Simulation summary

Calculations on a 2D sheet of WS2 (tungsten disulfide) with PBE+D3(BJ) yield an IP of 5.69 eV. With LDA, we obtain for a sheet of GaSe (two layers, parallel, Se over Ga) an IP of 5.49 eV. Calculations on a 2D sheet of ordered AlSe0.5S0.5 (parallel-stacked bilayer, Se on top of S) with revPBE+D3(BJ) (remark: doubtful) yield an IP of 5.89 eV. Calculations on a 2D sheet of MoSTe (bilayer, 180° twist, S on top of Te) with PBE+D3(BJ) (remark: doubtful) yield an IP of 3.32 eV. Calculations on a 2D sheet of HfS2 (hafnium disulfide) (parallel-stacked bilayer, S on top of S) with LDA yield an IP of 6.38 eV. Calculations on a 2D sheet of WSSe (bilayer, 0° twist, Se at the hollow site) with LDA+SOC (remark: doubtful) yield an IP of 5.80 eV. With optB86b-vdW, we obtain for a sheet of WSeTe (two layers, parallel, Te over a hollow) (remark: doubtful) an IP of 5.47 eV. With PBE+D3(BJ), we obtain for a 2D sheet of BiSbTe3 (remark: doubtful) an IP of 5.04 eV. With LDA, we obtain for a 2D sheet of NiClBr (remark: doubtful) an IP of 5.68 eV. With PBE+D3, we obtain for a 2D sheet of SnZnSe2 (bilayer, 0° twist, Se at the hollow site) (remark: doubtful) an IP of 6.18 eV. With PBE+D3, we obtain for a 2D sheet of CdBr2 (cadmium bromide) (double layer, interlayer rotation 180°, Br–Br eclipsed across the interface) an IP of 7.17 eV. With PBE+D3, we obtain for a 2D sheet of ordered In0.5Ga0.5Te (double layer, interlayer rotation 180°, Te–Te eclipsed across the interface) (remark: doubtful) an IP of 5.20 eV. Calculations on a 2D sheet of BeSiCS (parallel-stacked bilayer, S on top of Be) with PBEsol+D3(BJ) (remark: doubtful) yield an IP of 4.64 eV. Calculations on a sheet of SnBiSbS4 with rev-vdW-DF2 (remark: doubtful) yield an IP of 6.05 eV. With LDA, we obtain for a 2D sheet of MoSe2 (molybdenum diselenide) an IP of 5.57 eV. With LDA, we obtain for a 2D sheet of BiSbSe2Te (bilayer, 180° twist, Se on top of Te) an IP of 5.56 eV.